Simulation summary

[HSE06] hcp Ca [P63/mmc] (remark: doubtful): mean density of states in a window of roughly ±0.2 eV centred on E_F = 0.883 states/eV per atom
[GFN1-xTB (tight binding)] Si2CGe [P3m1], +2.4% biaxial strain in the (0001) plane: mean density of states in a window of roughly ±0.2 eV centred on E_F = 0.058 states/eV per atom, E_strained − E_unstrained = 12.46 meV per atom, avg. in-plane stress (+ = tension) = 4.858 GPa
[PBEsol+SOC] orthorhombic WScO4 [Cmmm, orthorhombic], on the lattice of DyWO4: mean density of states in a window of roughly ±0.2 eV centred on E_F = 0.645 states/eV per atom
[TPSS] ZrRh2Li [P4/mmm]: mean density of states in a window of roughly ±0.2 eV centred on E_F = 0.459 states/eV per atom, mean Fermi speed = 5.028 10⁵ m/s
[PBEsol+SOC] tetragonal NiK2Sr2O2Se2 [I4/mmm, tetragonal]: mean density of states in a window of roughly ±0.2 eV centred on E_F = 0.519 states/eV per atom, largest atomic spin magnetic moment = 0.921 μ_B, maximum absolute m_orb over all atomic sites = 0.159 μ_B
[r2SCAN] trigonal ZrHfO [P3m1, trigonal], +3.6% shear strain between [0001] and [1-100]: mean density of states in a window of roughly ±0.2 eV centred on E_F = 0.250 states/eV per atom, mean Fermi speed = 6.138 10⁵ m/s, isotropically averaged Drude plasma energy = 4.229 eV, directionally averaged resistivity–mean free path product = 18.45 10⁻¹⁶ Ω m², E_strained − E_unstrained = 7.049 meV per atom, shear stress = 3.944 GPa
[rMS-RPBEl] orthorhombic CuIr3 [Pmmm, orthorhombic]: mean density of states in a window of roughly ±0.2 eV centred on E_F = 0.892 states/eV per atom, mean Fermi speed = 4.034 10⁵ m/s
[revTPSS] tetragonal InRuZr2 [P4/mmm, tetragonal]: mean density of states in a window of roughly ±0.2 eV centred on E_F = 0.825 states/eV per atom, mean Fermi speed = 2.777 10⁵ m/s